DFT results

According to HSE06@PBE, ordered Hf0.5Zr0.5O2 [I4_1/a, no. 88] has a computed smallest direct gap of 6.324 eV.